compound  space group  case  functional  remark  result
amorphous mixed oxide of indium, gallium and zinc in the atomic proportions 2:1:1  -  O atom (bonded to 2 Ga and 2 Zn; to 1 In and 2 Ga without the defect; 2.35 Å from the defect) at interstitial H (charge -1; as H on metal; nearest metals In at 1.8 Å, Ga at 1.9 Å, Ga at 2.7 Å, Ga at 3.2 Å and In at 3.2 Å)  r²SCAN  not checked against measurements; a learned potential made the glass; the structure isn't a minimum in HSE06; usually not the lowest form at this charge; includes a lasting rearrangement of the glass; without the cell's charged background, about 0.2 eV higher per unit of positive charge; with the core hole its sign may differ  initial-state O 1s binding-energy shift (relative to its element's mean in the defect-free film) 0.29 eV; initial-state O 1s binding-energy shift (relative to the same atom without the defect) 0.04 eV
3C-SiC  F-43m  Fe on Si's site, charge +2, 2 unpaired electrons, no free-carrier scattering, 1e20 defects/cm³  PBEsol (partly with r2SCAN force constants) + T-matrix and Boltzmann transport  the same calculation in r2SCAN missed its lab check on dopants that give free carriers; leaves out scattering by the defect's spin or reorientation; may not be converged in the phonon mesh; from a small supercell, whose images affect the defect strongly  lattice thermal conductivity at 300 K (with only the defect's mass change) 306 W/(m K)
monoclinic ZrO2  P2_1/c  (La_Zr + H_i) complex, charge +1, spin 1/2, about C1 symmetry, nucleus: Zr with 7 O at 2.03 to 2.45 Å, 2.06 Å from the atom with the most spin  r2SCAN on HSE06 geometries  a lower, rearranged state exists; the isotropic part is numerically unsure by about 3 MHz; the isotropic part lacks core polarization; in a test radical the isotropic part was over 25% off the all-electron value  isotropic ⁹¹Zr hyperfine coupling a 11.6 MHz
bare Al(111)  -  surface Al atom (bonded to 3 Al, and to 5 C and Pt of the adsorbate; 2.3 Å above the adsorbate-free surface's top heavy atom) beside reacted Pt(MeCp)Me3 (split into C3H9Pt (on Al) and C6H7 (on Al)), coverage 0.91 per nm²  PBEsol ΔSCF on r2SCAN+rVV10 geometries  its lab check passed, but had no case like this; other products may be lower  core-level Al 2p3/2 binding energy (from the Fermi level, calibrated to one measured line) 73.55 eV; core-level Al 2p3/2 binding-energy shift (relative to the substrate's own line) 0.91 eV